First-principles data

HSE06 + transition-state theory with r2SCAN prefactors run on an O vacancy in amorphous In-Zn oxide (In:Zn = 2:1), 168-atom sample no. 1 (remark: a learned potential made the glass; not checked against measurements) finished: log₁₀ D_q (cm² s⁻¹), q = +2, at 100 °C = -11.8, log₁₀ D_q (cm² s⁻¹), q = +2, at 200 °C = -9.3, log₁₀ D_q (cm² s⁻¹), q = +2, at 300 °C = -7.8, log₁₀ D_q (cm² s⁻¹), q = +2, at 400 °C = -6.8
r2SCAN + transition-state theory run on an O vacancy in amorphous In-Ga-Zn oxide (In:Ga:Zn = 2:1:3), 162-atom sample no. 6 (remark: a learned potential made the glass; not checked against measurements) finished: log D (base 10, D in cm²/s) at 200 °C with E_F pinned at the CBM and trapping in the 0 charge state = -13.4